Simulation summary

r2SCAN on HSE06 geometries gives Ga on Si's site next to interstitial Mn in diamond cubic Si in Fd-3m (charge +1, spin 5/2, about C3v symmetry, nucleus: Si with 4 Si at 2.35 to 2.36 Å, 4.62 Å from the atom with the most spin, mean of 3 alike) (remark: the isotropic part lacks core polarization) a Si-29 contact hyperfine constant of -1.96 MHz and an axial spin-dipolar term b of the ²⁹Si A-tensor (A∥ = a_iso + 2b) of -0.27 MHz. PBEsol on HSE06 geometries gives substitutional vanadium on the silicon site neighboring a vacancy on the carbon sublattice in 4H-carborundum (4H polytype, charge 0, spin 1/2, on the hexagonal site of C and the hexagonal site of Si, about Cs symmetry, nucleus: Si with 4 C at 1.87 to 1.90 Å, 3.13 Å from the atom with the most spin, mean of 4 alike) (remark: the isotropic part lacks core polarization) a Si-29 contact hyperfine constant of -16.9 MHz and an axial spin-dipolar term b of the ²⁹Si A-tensor (A∥ = a_iso + 2b) of -0.81 MHz.